Computed values

Al₃CuP₂Se₂ [P4̄m2]
functional: HSE06
lattice thermal conductivity along the a axis at 300 K from the Boltzmann transport equation with HSE06: 10.73 W m-1 K-1
κ_ph,b (300 K, HSE06 BTE): 10.73 W m-1 K-1
lattice part of the thermal conductivity parallel to c at 300 K (Boltzmann transport theory, HSE06 hybrid DFT): 4.19 W m-1 K-1
Λ_50 at 300 K (phonon BTE, HSE06): 50.6 nm
orientation-averaged phonon thermal conductivity at 300 K excluding phonon-isotope scattering (BTE with the HSE06 hybrid functional): 8.68 W m-1 K-1
relative weight of the four-phonon channel in the scattering of phonons that carry heat, from HSE06-based Boltzmann transport at 300 K: 14.6 %

CuCdAuSiTe4 [I-4]
functional: HSE06+D3
ΔE_f: -0.16 eV per atom

Pd₅Fe₄ [I4/mmm]
functional: r2SCAN
net magnetization: 1.60 Bohr magnetons per atom

SrC2O2N2 [Cc], temperature: 300
functional: Boltzmann equation in r2SCAN
mean phonon Γ/ω at 300 K (r2SCAN BTE): 4.33 %
Wigner coherence term as a fraction of the total lattice thermal conductivity at 300 K (r2SCAN, Boltzmann transport): 44.45 %

CrTa₂ [I4/mmm]
functional: r2SCAN+rVV10
average volume per atom: 15.7 Å^3/atom

Y3ZrPd12 [P4/mmm], (112) surface
functional: r2SCAN
E_surf: 1.74 J/m^2

Sb₄Se₂S [R3̄m], (112̄3) face
functional: r2SCAN+D4
remark: perhaps lowered by a distortion
E_surf: 0.49 J/m^2

CdMg₄S₅ [I4̄m2]
functional: r2SCAN
density: 2.65 g/cm^3
decomposition energy ΔE_d (compound minus competing phases): 27 meV atom⁻¹
energy of cohesion: 3.75 eV per atom

Mn6CoOs [Cmmm]
functional: r2SCAN
ΔE_f: -0.11 eV per atom

olivine-type Mg₂SiS₄
functional: HSE06
calculated E_gap: 4.03 eV

IrTaO4 [I41md]
functional: HSE06
ΔE_f: -1.97 eV per atom

copper germanate [R3̄]
functional: r2SCAN+U
ΔE_f: -1.43 eV per atom